Calculated properties

Q: What does r2SCAN on r2SCAN+rVV10 geometries give for an F atom (bonded to H, and to W of the surface) of intact adsorbed HF on bare W(110) slab (coverage = 0.88/nm2) (remark: at best metastable, as a reacted form is lower)?
A: The ground-state partial charge on F from Bader analysis is -0.84 e, the final-state Bader charge of F, including the core-hole charge is -0.21 e and the Bader electron gain ΔN of the adsorbate in response to core ionization (overestimates the transferred charge) is 0.61.

Q: What does optB86b-vdW on r2SCAN geometries give for a copper-on-silicon substitution in NiSi2 (space group Fm-3m, no. 225) (Δμi ≤ 0 and vacancy E_f ≥ 0 as the only bounds on the rich limits, no limits from other compounds) (remark: not checked against measurements)?
A: The solution energy of Cu under Ni-rich conditions, relative to bulk Cu is -0.86 eV and the solution energy of Cu under Si-rich conditions, relative to bulk Cu is -0.37 eV.

Task: estimate the DD-PBE0 on r2SCAN geometries result for an extra Zn atom in amorphous Y2O3 (mean over cells' lowest sites) (remark: not checked against measurements; a learned potential made the glass).
Answer: (0/2+) CTL above the VBM 4.09 eV

Task: estimate the DFT-r2SCAN result for an argon interstitial defect in ScAl (space group Pm-3m, no. 221) (argon in its most stable position, adjacent to 2 Al and 4 Sc, with off-site displacement of host Al).
Answer: Ar LVM energy (lowest of 3 modes, fixed host) 29 meV, second-lowest of the three local vibrational mode energies of Ar (host atoms fixed) 30 meV and highest vibrational mode energy ħω of Ar (host atoms fixed) 30 meV

Q: What does CCSD(T)//ωB97X-D3(BJ) give for the gas-phase dissociative ionization e⁻ + TiF3(NMe2) → TiF2(NMe2)⁺ + F + 2 e⁻ (remark: not checked against measurements; some of this molecule's thresholds have a large triples correction)?
A: The thermochemical onset at 0 K is 13.35 eV.

Q: What does LAK on r2SCAN geometries give for an O atom (bonded to 2 In and 2 Zn; 3.05 Å from the defect) at an O vacancy holding one H (charge -1; as H on metal; the missing O was bonded to 2 In and 2 Zn; nearest metals In at 1.9 Å, Zn at 2.1 Å, Zn at 2.1 Å, In at 2.2 Å and Zn at 3.5 Å) in amorphous In-Zn-O with In:Zn = 1:2 (remark: such values missed their lab check; a learned potential made the glass; it may ionize in a larger cell; metals trap two of the electrons, and in HSE06 such forms are almost never as stable as charge +1)?
A: The C_Q(¹⁷O) is -1.89 MHz.

Task: estimate the RPBE ΔSCF on r2SCAN+rVV10 geometries result for a C atom (bonded to 3 H and F) of intact adsorbed CH3F on clean TiN(100) (coverage = 0.86/nm2) (remark: its lab check passed, but had no case like this; the hole is probably overscreened in this small cell).
Answer: C 1s core-level binding energy relative to EF (calibrated against one experimental peak) 287.95 eV

Q: What does DFT-HSE06 give for an aluminum-on-silicon substitution adjacent to a nitrogen vacancy in β-Si3N4 (N site with 3 Si ligands, mean bond length 1.73 Å, net spin moment 0 μB when the charge is +2 and 1 μB when it is +1) (remark: one charge is never the lowest (negative U); such values missed their lab check)?
A: The E_rel (q = +2, from the q = +1 geometry) is 1.84 eV, the Huang-Rhys parameter for charge state +2, from the relaxed geometry of charge state +1 is 62, the effective phonon frequency ħΩ for charge state +2 in the +2/+1 configuration coordinate diagram is 27 meV, the E_rel (q = +1, from the q = +2 geometry) is 2.23 eV, the Huang-Rhys parameter for charge state +1, from the relaxed geometry of charge state +2 is 59 and the effective phonon frequency ħΩ for charge state +1 in the +2/+1 configuration coordinate diagram is 35 meV.

Task: estimate the HSE06 on r2SCAN geometries result for β-Ga2O3:Te (C2/m) with [Te] = 1.6×10²¹ cm⁻³ (4.17% of the Ga sites) (ordered array of neutral impurities, 6 nearest-neighbor O, pure host's r2SCAN lattice, local symmetry Cs, spin-orbit coupling neglected) (remark: not checked against measurements; another form is close in energy, and other methods may prefer it).
Answer: mean energy of the second-lowest minority-spin Te p level in the conduction band (above the valence band edge) 6.95 eV, bottom of the second-lowest minority-spin Te p level in the conduction band (above the valence band edge) 6.43 eV, top of the second-lowest minority-spin Te p level in the conduction band (above the valence band edge) 7.51 eV, filling of the second-lowest minority-spin Te p level in the conduction band 0.0 % and share on Te of the second-lowest minority-spin Te p level in the conduction band 37 %

Task: estimate the r2SCAN + one-dimensional multiphonon theory with HSE06 coupling result for a chromium-on-boron substitution in BN (space group F-43m, no. 216) (N↑ − N↓ equivalent to 2 μB at q = +1 and 3 μB at q = 0) (remark: other routes probably dominate; such values missed their lab check badly, and real capture can be far faster).
Answer: direct non-radiative multiphonon capture cross-section for holes at 300 K, defect initially in charge state 0 6.3e-23 cm²

Task: estimate the rev-vdW-DF2 result for Sc in place of one Mo atom 4.6 Å below the Si-terminated hexagonal MoSi2(10-11) surface (remark: this method missed its lab check on pure metals).
Answer: substitution energy of Sc for Mo relative to bulk Sc and bulk Mo 0.37 eV

Task: estimate the rev-vdW-DF2 result for an ordered monolayer of the carboxylic acid C7H6O2 (R-COOH → RCOO* + H*, R = phenyl, H* on a surface anion) on unpassivated (0001) face of hexagonal La2O3 (remark: this kind of calculation missed its lab check; at one density or more, includes a rearrangement of the surface).
Answer: SAM packing density with the lowest energy per adsorbate (2.99 vs 3.74 vs 4.99) 4.99 molecules/nm²